1. hexagonal vanadium(III) nitride (VN) (#187), Na solute, element-rich limits at μ_i = μ_i(pure element) or where a vacancy formation energy reaches zero, other compounds neglected: PBEsol on r²SCAN geometries (remark: the same calculation in r2SCAN missed its lab check; a structure wasn't relaxed in its final electronic state; this route is in doubt) activation energy for V-vacancy-mediated diffusion at equilibrium under V-rich conditions, referenced to the most stable site 6.96 eV, equilibrium E_a for V-vacancy-assisted diffusion from the ground-state site, N-rich 4.20 eV
2. V2N (P-31m), dissolved Na, rich limits set by the pure elements or spontaneous vacancies, ignoring other compounds: PBEsol on r²SCAN geometries (remark: the same calculation in r2SCAN missed its lab check) activation energy for V-vacancy-mediated diffusion at equilibrium under V-rich conditions, referenced to the most stable site 5.42 eV, equilibrium E_a for V-vacancy-assisted diffusion from the ground-state site, N-rich 3.74 eV